With BEEF-vdW, we obtain for a (110)-oriented slab of VMnAl2 (thickness ≈ 12 Å, In substituted for the outermost Al) (remark: doubtful) an electron work function of 4.45 eV.